Calculated properties

| formula | system | theory | remark | result |
|---|---|---|---|---|
| CH$_{3}$CH(CH$_{3}$)OH* → CH$_{3}$CH(CH$_{2}$)OH* + H* on Rh(111) already carrying 3.0 × 10¹⁴ PF$_{3}$/cm² | 1.01 nm² cell | RPBE//rev-vdW-DF2 | - | transition-state energy relative to the adsorbed reactant 1.16 eV; ΔΔE_TS (covered − clean, each vs. gas phase) 0.27 eV |
| loss of a C atom from CCHCH(C)O* to the Ru(0001) surface, leaving CCHCHO* + C* | - | r2SCAN+rVV10//rev-vdW-DF2 | the same calculation in rev-vdW-DF2 missed its lab check | transition-state energy relative to the adsorbed reactant 0.72 eV |
| bond scission of adsorbed CH$_{3}$O that gives CH$_{3}$* and O* on iridium (211) | - | r2SCAN+rVV10//rev-vdW-DF2 | the same calculation in rev-vdW-DF2 missed its lab check | transition-state energy relative to the adsorbed reactant 1.55 eV |
| cleavage of SiCl$_{2}$CH$_{3}$* into CH$_{3}$* and SiCl$_{2}$* on IrSi(011) terminated by Si (axis convention b < a < c) | - | optB88-vdW//rev-vdW-DF2 | the same calculation in rev-vdW-DF2 missed its lab check | transition-state energy relative to the adsorbed reactant 0.95 eV |
| the reaction NH* → H* + N* on N-terminated ε-TaN(10-11) | - | RPBE//rev-vdW-DF2 | - | transition-state energy relative to the adsorbed reactant 1.62 eV |
| elementary step SiHI$_{2}$* → SiHI* + I* on the Ru/Si-terminated (110) surface of RuSi in the CsCl structure type | - | RPBE//rev-vdW-DF2 | - | transition-state energy relative to the adsorbed reactant 0.40 eV |
| decomposition of chemisorbed or physisorbed CH$_{3}$CH(CH$_{2}$)CH$_{3}$ to surface-bound CH$_{3}$C(CH$_{2}$)CH$_{3}$ and H on Al/Ni-terminated NiAl(110) | - | r2SCAN+rVV10//rev-vdW-DF2 | the same calculation in rev-vdW-DF2 missed its lab check | transition-state energy relative to the adsorbed reactant 0.73 eV |
| the reaction MoO2(acac)2* → MoO2(acac)* + acac* on Mo(110) precovered with 9.1 H per nm² | 1.75 nm² cell, acac: acetylacetonate | rev-vdW-DF2 | this method missed its lab check on clean surfaces' barriers; the barrier may be too high, as the path starts above the reactants' lowest state; the path may rise further; only an estimate, as no saddle converged | transition-state energy relative to the adsorbed reactant 1.32 eV; transition-state energy relative to the gas-phase reactant -4.28 eV |
| the reaction SiClF2* → SiClF* + F* on Mo/Si-terminated tetragonal MoSi2(110) | - | optB88-vdW//rev-vdW-DF2 | the same calculation in rev-vdW-DF2 missed its lab check | transition-state energy relative to the adsorbed reactant 0.85 eV |
| bond scission of adsorbed C$_{2}$H$_{4}$ that gives CH$_{2}$CH* and H* on tungsten (110) | - | RPBE//rev-vdW-DF2 | - | transition-state energy relative to the adsorbed reactant 0.34 eV; transition-state energy relative to the gas-phase reactant -0.71 eV |
| SiCl$_{3}$I* → SiCl$_{2}$I* + Cl* on the Si-terminated NbSi$_{2}$(10-12) surface | - | optB88-vdW//rev-vdW-DF2 | the same calculation in rev-vdW-DF2 missed its lab check; further bonds break past the saddle | transition-state energy relative to the adsorbed reactant 0.49 eV; transition-state energy relative to the gas-phase reactant -0.13 eV |
| the reaction Al(N(CH3)2)2Cl* → Al(N(CH3)2)2* + Cl* on Al/Sc-terminated Al3Sc(111) | - | rev-vdW-DF2 | this method missed its lab check | transition-state energy relative to the adsorbed reactant 0.46 eV; transition-state energy relative to the gas-phase reactant -1.67 eV |
| dissociation of adsorbed SiBrI$_{2}$ into SiI$_{2}$* and Br* on Si-terminated C54 TiSi$_{2}$(111) | - | RPBE//rev-vdW-DF2 | - | transition-state energy relative to the adsorbed reactant 0.11 eV |
| reaction C$_{2}$H$_{4}$(a) → CH$_{2}$CH(a) + H(a) on δ-Ni$_{2}$Si(100), Ni termination, b < a < c axis convention | - | r2SCAN+rVV10//rev-vdW-DF2 | the same calculation in rev-vdW-DF2 missed its lab check | transition-state energy relative to the adsorbed reactant 0.90 eV; transition-state energy relative to the gas-phase reactant -0.63 eV |
| the reaction CH3CH2CH2CH2* → CH3CH2CH2CH* + H* on Co(0001) | - | RPBE//rev-vdW-DF2 | - | transition-state energy relative to the adsorbed reactant 0.53 eV |
| decomposition of chemisorbed or physisorbed CH$_{2}$NH$_{2}$ to surface-bound CHNH$_{2}$ and H on Al/Ir-terminated IrAl(110) | - | RPBE//rev-vdW-DF2 | - | transition-state energy relative to the adsorbed reactant 0.65 eV |
| PH$_{3}$* → PH$_{2}$* + H* on the Si-terminated NiSi$_{2}$(111) surface | - | optB88-vdW//rev-vdW-DF2 | the same calculation in rev-vdW-DF2 missed its lab check | transition-state energy relative to the adsorbed reactant 0.35 eV; transition-state energy relative to the gas-phase reactant -0.03 eV |
| elementary step Al(N(CH$_{3}$)$_{2}$)(CH$_{3}$)$_{2}$* → N(CH$_{3}$)$_{2}$* + Al(CH$_{3}$)$_{2}$* on Al$_{3}$Ti(110) with Al termination | - | r2SCAN+rVV10//rev-vdW-DF2 | the same calculation in rev-vdW-DF2 missed its lab check; only an estimate, as no saddle converged; further bonds break past the saddle | transition-state energy relative to the adsorbed reactant 0.76 eV; transition-state energy relative to the gas-phase reactant -1.14 eV |
| CH$_{3}$CH(CH$_{3}$)N* → CH$_{3}$C(CH$_{3}$)N* + H* on the Si-terminated CoSi$_{2}$(111) surface | - | optB88-vdW//rev-vdW-DF2 | the same calculation in rev-vdW-DF2 missed its lab check | transition-state energy relative to the adsorbed reactant 0.52 eV |
| decomposition of chemisorbed or physisorbed HCN to surface-bound CH and N on Ni/Si-terminated NiSi(111) | - | rev-vdW-DF2 | this method missed its lab check | transition-state energy relative to the adsorbed reactant 1.45 eV; transition-state energy relative to the gas-phase reactant -0.69 eV |
| decomposition Rh(CH$_{2}$CHCH$_{2}$)(CO)$_{2}$* → Rh(CH$_{2}$CHCH)(CO)$_{2}$* + H* over MnP-structured RhSi (011), Si termination, axes b < a < c | - | optB88-vdW//rev-vdW-DF2 | the same calculation in rev-vdW-DF2 missed its lab check; a lower path, on which other bonds change too, may exist | transition-state energy relative to the adsorbed reactant 1.40 eV; transition-state energy relative to the gas-phase reactant -1.33 eV |
| the reaction SiBr3* → SiBr2* + Br* on Si-terminated tetragonal WSi2(112) | - | optB88-vdW//rev-vdW-DF2 | the same calculation in rev-vdW-DF2 missed its lab check; the saddle has no imaginary mode on a rigid slab; the saddle is mainly another motion than the bond's breaking | transition-state energy relative to the adsorbed reactant 0.23 eV |
| the reaction Ti(CH3CH(CH3)O)2(NH3)* → Ti(CH3CH(CH3)O)2(NH2)* + H* on N/Ti-terminated TiN(100) | - | optB88-vdW//rev-vdW-DF2 | the same calculation in rev-vdW-DF2 missed its lab check; the barrier may be too low, as DFT didn't follow the whole path | transition-state energy relative to the adsorbed reactant 0.45 eV |
| surface reaction MoOCl$_{4}$(ads) → MoCl$_{4}$(ads) + O(ads) on the Mo/N-terminated (001) plane of β-Mo$_{2}$N | - | r2SCAN+rVV10//rev-vdW-DF2 | the same calculation in rev-vdW-DF2 missed its lab check; may include the slab's own magnetism; it probably has a faster way to split | transition-state energy relative to the adsorbed reactant 1.34 eV; transition-state energy relative to the gas-phase reactant -5.65 eV |
| the reaction CH3C(O)CHC(O)O* → CH3C(CH)O* + CO2* on Cu(111) | - | optB88-vdW//rev-vdW-DF2 | the same calculation in rev-vdW-DF2 missed its lab check | transition-state energy relative to the adsorbed reactant 0.77 eV |
| the reaction cyclo[CH2CH2CH2CH2CH2CH2CH2CH2]* → cyclo[CH2CH2CH2CH2CH2CH2CH2CH]* + H* on Al-terminated θ-CuAl2(001) | - | rev-vdW-DF2 | this method missed its lab check | transition-state energy relative to the adsorbed reactant 1.42 eV; transition-state energy relative to the gas-phase reactant 0.87 eV |